Simulation summary

Crystal  Symmetry  Theory  Largest principal refractive index  Largest principal Born charge of Zr [e]
zirconium nitride bromide (ZrNBr)  I-4m2, #119  derived from perturbation theory for the dielectric response (r2SCAN)  2.42  6.84